Calculated properties

Crystal & Space group & Case & Method & Remark & Result \\
\hline
Ge_Ga-doped α-Ga2O3 (R-3c) at 3.12% Ga-site occupancy (1.3×10^21 cm^-3) & - & periodic array of neutral dopants, at the undoped r2SCAN lattice, no spin-orbit coupling & HSE06 on r2SCAN geometries & not checked against measurements & rms electron–defect scattering matrix element of the dopant multiplied by supercell volume Ω, for q = 0.70 Å⁻¹ at 1.31 eV from the conduction band edge 69 eV Å³ \\
cubic CoSi2 & Fm-3m, #225 & fluorite-type structure, in shear on (111) along [1-10], other stresses relaxed & r2SCAN & past the first instability in r2SCAN & ρv² of the slowest elastic wave under 14% shear strain 21.4 GPa; ρv² of the slowest elastic wave under 21% shear strain 43.0 GPa; ρv² of the slowest elastic wave under 35% shear strain 19.3 GPa \\
HfZrO4 & Pc, #7 & (Ti_Hf + La_Zr) complex, polar orthorhombic phase, Hf and Zr in alternate (001) planes, charge 0, spin 1/2, about C1 symmetry, nucleus: Hf with 7 O at 2.01 to 2.32 Å, 2.14 Å from the atom with the most spin & PBEsol on HSE06 geometries & a lower, rearranged state exists; the isotropic part lacks core polarization & isotropic component of the ¹⁷⁷Hf hyperfine tensor -5.46 MHz; dipolar ¹⁷⁷Hf hyperfine coupling constant T (A∥ = a_iso + 2T) 2.22 MHz \\
HfSiO4 glass & - & reaction Hf-O + H2S → Hf-SH + H-O of one molecule with one Hf-O bond, at one 2 Å bond picked for a low transition state, with the attacked Hf bonded to 6 O, and the leaving O to 1 Si and 1 Hf at an angle of 164° to the bond & rev-vdW-DF2 on r2SCAN+rVV10 geometries & not checked against measurements; a learned potential made the glass; other bonds change too; the search is unsure in glasses with a metal & energy of the molecular precursor state relative to the gas-phase molecule plus the empty glass -0.85 eV \\
gaseous As(iPr)3 & - & name: triisopropylarsine & ωB97M-V//ωB97X-D3(BJ) & - & vertical ionization energy 7.95 eV; adiabatic ionization energy 7.37 eV \\
bixbyite In2O3 & Ia-3, #206 & (O_i + Zr_In) complex, charge -1, on the In site with 6 O at 2.13 to 2.23 Å & r2SCAN & such values missed their lab check & initial-state O 1s BE shift vs. pristine bulk (one atom, 3.2 Å from defect center) -0.53 eV; initial-state O 1s BE shift vs. pristine bulk (one atom, 3.3 Å from defect center) -0.45 eV; initial-state ΔEB(O 1s), defective minus perfect crystal, for a single atom 3.4 Å from the defect centre (lower signed value of 2 site types there) -0.88 eV; O 1s BE shift vs. defect-free bulk in the initial-state approximation (single atom 3.4 Å from the defect centre, higher-valued of 2 environments at this distance) -0.56 eV; initial-state O 1s BE shift vs. pristine bulk (one atom, 3.6 Å from defect center) -0.25 eV \\
amorphous In-Zn oxide (In:Zn = 5:1) & - & O atom (neighbours In at 2.09 Å (which has 5 O), In at 2.13 Å (5 O), In at 2.20 Å (6 O), In at 2.28 Å (5 O)), defect-free, quenched sample 2, 1 eV broadening, energy scale calibrated to ZnO's measured peak & r2SCAN with a full core hole & such values missed their lab check; a learned potential made the glass & photon energy at which the O K-edge absorption cross section first reaches 0.25 Mb 531.36 eV; O K-edge absorption centroid position in the 528–548 eV window 538.41 eV; X-ray absorption peak energy Ep (O K edge, 1st of 2 peaks) 532.9 eV; absorption peak position E_peak at the O K edge (peak 2 of 2) 539.2 eV \\
the aqueous oxidation of the Si-Si bond of Si(OH)F-Si on an edge of a ten-atom cage cut from silicon and capped with H, as on a (100) face (a cluster model of silicon) by H2O2 with F⁻ & - & 3 further explicit waters, etchant at 1 mol/L, its parts already together, multistep oxidation & LC-ωPBE-D3(BJ)/SMD//B3LYP-D4 & this method missed its lab check; the change with temperature is unreliable & log10(k_Eyring/s⁻¹) per bond at 80 °C with 1 mol/L pre-associated etchant 2.0 \\
surface reaction MoOCl4_ad → MoOCl3_ad + Cl_ad on Si-terminated MoSi2(112) (tetragonal phase) in the presence of 7.3 coadsorbed H per nm² & - & 1.24 nm² cell & harmonic transition-state theory on r2SCAN+rVV10//rev-vdW-DF2 & the same calculation in rev-vdW-DF2 missed its lab check on clean surfaces' barriers; the layer rearranges into a higher form than its reference, and a lower one may exist; the saddle has no imaginary mode on a rigid slab; the surface itself rearranges; may be too fast, as any rise to the separated fragments isn't counted & base-10 logarithm of the forward reaction rate constant in s⁻¹ at 200 °C 11.2; base-10 logarithm of the forward reaction rate constant in s⁻¹ at 300 °C 11.4; base-10 logarithm of the forward reaction rate constant in s⁻¹ at 400 °C 11.6 \\
Nb_Al defect 2.4 Å below the Al(111) surface & - & - & rev-vdW-DF2 & this method missed its lab check on pure metals & substitutional formation energy E_form (Nb supplied by solid niobium, Al removed to solid aluminum) -0.76 eV; solute segregation energy (zero at the corresponding site 4.7 Å deep, negative where this site is more stable) 0.39 eV \\
monoclinic ZrO2 & P21/c, #14 & (Y_Zr + N_O) complex, charge +4, at a 3-fold site of O, C1 symmetry, local vibrational mode: the 3rd highest of 3 & r2SCAN & its lab check passed, but had no case like this; the structure may be metastable in r2SCAN & change in harmonic vibrational frequency on ¹⁵N labelling of the ¹⁴N atom of the defect -4.6 cm-1 \\
bare monoclinic HfO2(-111) & - & F atom (bonded to C; F-C 1.36 Å; one of 4 alike) of intact adsorbed hexafluorobutadiene, coverage 0.76 per nm² & r2SCAN+rVV10 & at best metastable, as a reacted form is lower & Δz above the uppermost heavy atom of the adsorbate-free surface 2.0 Å \\
2H-MoSe2:Cl (P63/mmc, [Cl] = 5.0×10²⁰ cm⁻³, 1.56% of Se sites) & - & bulk layered crystal, periodic array of neutral dopants, at the undoped r2SCAN+rVV10 lattice, site symmetry 3m, no spin-orbit coupling & r2SCAN on r2SCAN+rVV10 geometries & not checked against measurements; another form is close in energy, and other methods may prefer it; the sampled k-points may miss some valleys & EF − EC (undoped host with the same number of electrons in jellium) 0.110 eV \\
β-Si3N4(10-10) with NH2 and NH coverages of 4.5 and 4.5 nm⁻² & - & etch step (*N)SiF3 + HF(g) → *NH + SiF4(g) (HF breaking the last Si-N back bond; once the site has reacted with 2 HF; the site also has a dative bond to *NH2), 1.32 nm² cell & RPBE//r2SCAN+rVV10 & r2SCAN+rVV10 missed its lab check on barriers & activation energy from the adsorbed state 1.31 eV; transition state energy ETS referenced to the free reactants 0.83 eV; Ea,rev (from adsorbed products) 1.97 eV \\
the gas-phase oxidative addition RhCl(CO) + H2S → RhH(SH)Cl(CO) & - & - & ωB97M-V//ωB97X-D3(BJ) & this method missed its lab check on transition metals' reaction enthalpies & ΔHr(T = 298 K) -86.1 kJ mol⁻¹; Gibbs free energy of the products relative to the reactants at 100 °C and 1 bar -32.5 kJ mol⁻¹; Gibbs free energy of the products relative to the reactants at 200 °C and 1 bar -18.4 kJ mol⁻¹; Gibbs free energy of the products relative to the reactants at 300 °C and 1 bar -4.6 kJ mol⁻¹; Gibbs free energy of the products relative to the reactants at 400 °C and 1 bar 9.1 kJ mol⁻¹ \\
orthorhombic PbZrO3 & Pbam, #55 & Ag_Zr center & DD-RSH-CAM & this charge state isn't settled & r_min(Ag–O), charge state q = +1 1.96 Å; distance of the Ag atom from the lattice site, charge +1 0.15 Å; r_min(Ag–O), charge state q = 0 2.00 Å; distance of the Ag atom from the lattice site, charge 0 0.08 Å; r_min(Ag–O), charge state q = -1 1.99 Å; distance of the Ag atom from the lattice site, charge -1 0.09 Å \\
amorphous In-Zn oxide (In:Zn = 1:2) & - & In atom (neighbours O at 2.04, 2.09, 2.14, 2.23 and 2.26 Å; nearest metal Zn at 3.03 Å; 3.67 Å from the defect) at an O vacancy with one H 2.4 Å away (charge 0; as H on metal; the missing O was bonded to 2 In and 1 Zn; the metals nearest to the vacant site are In at 1.8 Å, Zn at 1.8 Å, In at 2.4 Å, In at 3.1 Å and Zn at 3.7 Å) & HSE06 on r2SCAN geometries & a learned potential made the glass; this form is never the stable one in HSE06 & s-like net spin within the atom's PAW radius 0.001 electrons; p spin population ρp inside the atom's PAW sphere 0.001 electrons; atomic d spin population ρd within the PAW radius 0.000 electrons \\
gas-phase ligand exchange Co(Me-amd)2 + Zn(C2H5)2 → Co(Me-amd)(C2H5) + Zn(Me-amd)(C2H5) & - & Me-amd: N,N'-dimethylacetamidinate & collision-limit rate theory on r2SCAN-D4//ωB97X-D3(BJ) & not checked against measurements; no saddle was found, and the real rate may be far lower; a ground state's spin is unsure & log10 of the upper-bound bimolecular rate constant in cm³/(molecule·s) at 100 °C (high-pressure limit) -16.3; log10 of the upper-bound bimolecular rate constant in cm³/(molecule·s) at 200 °C (high-pressure limit) -14.6; log10 of the upper-bound bimolecular rate constant in cm³/(molecule·s) at 300 °C (high-pressure limit) -13.5; log10 of the upper-bound bimolecular rate constant in cm³/(molecule·s) at 400 °C (high-pressure limit) -12.7 \\
reaction SiCl4* → SiCl3* + Cl* on Si-terminated MnP-type RhSi(011) (axes b < a < c) precovered with 3.8 PF3 per nm² & - & 1.58 nm² cell & rev-vdW-DF2 & - & Cl-Si bond length in the transition state (breaking bond) 2.24 Å; ν_imag of the transition state (magnitude, slab frozen) 111 cm-1; net Bader charge of the adsorbate at the transition state -0.26 e; E_ZPE(TS) − E_ZPE(IS) -0.02 eV \\
gaseous Cu(nacnac)(SMe2) & - & name: (dimethyl sulfide)(N,N'-dimethyl-2,4-pentanediiminato)copper & G0W0@ωB97X-D3(BJ)//ωB97X-D3(BJ) & not checked against measurements & binding energy of occupied level 25, counted from the highest, with levels of like energy grouped 17.7 eV; binding energy of occupied level 26, counted from the highest, with levels of like energy grouped 20.2 eV; binding energy of occupied level 27, counted from the highest, with levels of like energy grouped 20.5 eV; binding energy of occupied level 28, counted from the highest, with levels of like energy grouped 21.6 eV; binding energy of occupied level 29, counted from the highest, with levels of like energy grouped 22.0 eV; binding energy of occupied level 30, counted from the highest, with levels of like energy grouped 23.2 eV \\
hydroxylated α-cristobalite SiO2(101) (single silanols, 4.9 OH/nm²) & - & band of the bend of OH bonded to Si (mixed with the Si-O stretch of OH bonded to Si; motion of the slab's own bonds; one mode per cell) at the reacting site before the step O-H* + InMe3 → O-InMe2* + CH4, 1.6 nm² cell & r2SCAN+rVV10 & not checked against measurements & absolute IR intensity A per cell (E-field perpendicular to the surface) 2.2 km/mol \\
elementary step SiH3N(CH3)2* ⟶ N(CH3)2* + SiH3* on TaSi2(10-12) (Si termination) precovered with 7.9 CH3/nm² & - & 1.53 nm² cell & optB88-vdW//rev-vdW-DF2 & the same calculation in rev-vdW-DF2 missed its lab check on clean surfaces' barriers; the surface itself rearranges; an adsorbed state may be short-lived; it may split as it lands; the layer has a lower arrangement that the search missed; the saddle has no imaginary mode on a rigid slab; the layer rearranges into a higher form than its reference, and a lower one may exist & forward barrier Ea,fwd, referenced to the adsorbed reactant 1.60 eV \\
breakdown of CH2CCH already adsorbed on Hf/N-terminated HfN(100) into CH2* and CHC* & - & - & r2SCAN+rVV10//rev-vdW-DF2 & the same calculation in rev-vdW-DF2 missed its lab check & forward barrier Ea,fwd, referenced to the adsorbed reactant 1.14 eV \\
excess Mo atom in non-crystalline Na2Si2O5 & - & charge 0, mean over cells' lowest sites & HSE06 on r2SCAN geometries & not checked against measurements; a learned potential made the glass & formation energy with μ_Mo set to the energy of an isolated Mo atom -1.60 eV \\
α-Al2O3 & R-3c & La on Al's site next to Mg on Al's site, charge 0, spin 1/2, about C1 symmetry, nucleus: La with 10 O at 2.14 to 3.01 Å, part of the defect, 4.1 Å from the atom with the most spin & HSE06 & the isotropic part lacks core polarization & isotropic HFCC for lanthanum-139 62.6 MHz; lanthanum-139 axial hyperfine parameter b (with A∥ = a + 2b) 54.9 MHz \\
CF3C(O)CC(CF)O on the θ-CuAl2(101) surface terminated by Al and Cu & - & - & optB88-vdW//rev-vdW-DF2 & the same calculation in rev-vdW-DF2 missed its lab check & formation energy relative to H2O(g), CH4(g), HF(g) and H2(g) 8.06 eV \\
Si(100)-(2×1) surface with one NH2 and one H per dimer (all NH2 on the same side of the dimer row) & - & etch step (*Si)2(*SiH)Si(NH2) + H2O(g) + H2O(g) → (*Si)2Si(NH2)(OH) + *SiH2 + H2O(g) (H2O breaking the Si-Si dimer bond, with a second H2O as the proton's relay), 1.18 nm² cell & r2SCAN+rVV10 & - & length of the newly formed Si–O bond in the product 1.66 Å; length of the newly formed Si–H bond in the product 1.48 Å \\
W-doped Σ3 (111)[1-10] coherent twin grain boundary of fcc Ir & - & substituting for Ir, 5.21 solute atoms per nm² & r2SCAN + Landauer transport & this method missed its lab check on pure metals' clean boundaries; may not be converged & solute contribution to the specific grain boundary resistance 0.318 fΩ m²; resistance-area product 0.416 fΩ m²; mean electron reflectivity 44.1 %; area-normalised Landauer conductance, G/A 1.059 ×10¹⁵ S/m² \\
rock salt GaN with Zn on 25% of the cation sites and Ge on 25% of the cation sites & - & stress-free, one quasi-random Ga24Zn12Ge12N48 cell & HSE06 on r2SCAN+rVV10 geometries & this method missed its lab check & calculated band gap Eg (counting any defect levels) 1.55 eV \\
cubic Y2O3 & Ia-3, #206 & (O_i + Si_Y) complex, charge +1, C1 symmetry, local vibrational mode: the 4th highest of 5 & r2SCAN & - & proportion of the vibrational mode's kinetic energy carried by an O neighbour 1.65 Å away from the Si of the defect (greatest share of 3 such neighbours) 0.33; kinetic energy distribution (KED) fraction for the 2nd most contributing of 3 O atoms located 1.65 Å from the defect Si 0.28; mode kinetic energy fraction on O at 1.65 Å from the defect Si atom (3rd highest value among 3 such neighbors) 0.24; proportion of the vibrational mode's kinetic energy localised on the silicon of the defect 0.13 \\
rutile SnO2 & P42/mnm, #136 & Ta_Sn center, in its lowest form at each charge & DD-r2SCAN & not checked against measurements & relaxation volume of the defect with charge +1, electron chemical potential at the VBM -2.0 Å³; V_rel (q = +1, EF = CBM) 6.6 Å³; sensitivity of the defect formation energy to biaxial tensile strain in the (001) plane, charge state +1, electron chemical potential at the VBM 31 meV/%; strain derivative of the defect formation energy under uniaxial tension along [100], charge state +1, Fermi level at the VBM 6 meV/% \\
unsupported (111) nanosheet comprising 6 cationic layers of orthorhombic Pca21-Hf0.5Zr0.5O2 & - & polar axis c, Hf and Zr in alternate planes, 1×2 cell, with 2 × (OH⁻ added on the positive face and H⁺ added on the negative face), doped with 2 Y for Hf and 1 O vacancy per 91 Å² cell, dopants in the outermost cation layer at the polarization's positive face & r2SCAN on r2SCAN+rVV10 geometries & the same calculation in r2SCAN+rVV10 missed its lab check; includes a lasting rearrangement of the host & E_seg (vs. film center, negative = favorable) -1.692 eV per Y \\